DFT results

1. uncovered Cu(111) compared with a SiOCH surrogate, methylated amorphous SiO₂ carrying 2.8 Si-bound CH₃ and 1.4 OH per nm², initial uptake of tricarbonyl(2,3-dimethylbutadiene)ruthenium after the inhibitor acetylacetone (enol) (100 Pa; a layer with a one-molecule gap in each cell wherever it stays), 10 Pa precursor partial pressure: transition-state theory on r2SCAN+rVV10 (no better than guessing on published processes) (remark: this method missed its lab check on sticking probabilities; first steps on ideal surfaces, not a film's selectivity; one patch of a glass that a learned potential made; the limits are for a further step that takes 1 s or no time; the slab may have a lower form; this approach missed its lab check on selectivity; uptake on Cu(111) is rough; uptake on SiOCH may be too low) lower bound on the base-10 logarithm of the uptake rate on Cu(111) relative to SiOCH at 150 °C 8.6, lower bound on the base-10 logarithm of the uptake rate on Cu(111) relative to SiOCH at 250 °C 4.3, lower bound on the base-10 logarithm of the uptake rate on Cu(111) relative to SiOCH at 350 °C 1.4, upper limit of log10 of the uptake rate on Cu(111) over that on SiOCH at 150 °C 13.3, upper limit of log10 of the uptake rate on Cu(111) over that on SiOCH at 250 °C 13.6, upper limit of log10 of the uptake rate on Cu(111) over that on SiOCH at 350 °C 13.7